- Ca2Ag4Ga3Sn (P-4m2): r2SCAN spectral extent of optical hyperbolicity 0.00 eV, mean imaginary part of the interband dielectric function from 800 to 2500 nm 40
- Rh₃MgLa₂Ge₄ (P-4m2): r2SCAN spectral extent of optical hyperbolicity 0.00 eV, mean imaginary part of the interband dielectric function from 800 to 2500 nm 37
- In₃PtSr (I4mm): r2SCAN spectral extent of optical hyperbolicity 0.00 eV, mean imaginary part of the interband dielectric function from 800 to 2500 nm 29
- ordered Mg₀.₈Zn₀.₂Ag (P4/mmm): r2SCAN spectral extent of optical hyperbolicity 0.00 eV, mean imaginary part of the interband dielectric function from 800 to 2500 nm 12
- Ca2AgZn3 (Cm): r2SCAN spectral extent of optical hyperbolicity 0.00 eV, mean imaginary part of the interband dielectric function from 800 to 2500 nm 41
- Au₅Ca₆Ge (Cmmm): r2SCAN spectral extent of optical hyperbolicity 0.00 eV, mean imaginary part of the interband dielectric function from 800 to 2500 nm 41
- Sr2Au2Al (Fdd2): r2SCAN spectral extent of optical hyperbolicity 0.00 eV, mean imaginary part of the interband dielectric function from 800 to 2500 nm 35
- Pd₅YLaSi₂ (P4/mmm): r2SCAN spectral extent of optical hyperbolicity 0.00 eV, mean imaginary part of the interband dielectric function from 800 to 2500 nm 33